{"compound": "Al1 Cd1 Cu1 O3", "space_group": "Cm", "method": "r²SCAN", "formation energy [eV/atom]": -1.8}
{"compound": "Cu1 Fe1 Pd6", "space_group": "P4/mmm", "method": "HSE", "remark": "doubtful", "formation energy [eV/atom]": -0.2}
{"compound": "In1 O1 Si1", "space_group": "R-3m", "method": "PBEsol+D3", "formation energy [eV/atom]": -0.7}
{"compound": "Mn3 V5", "space_group": "P4/mmm", "method": "GGA-PBEsol", "formation energy [eV/atom]": -0.3}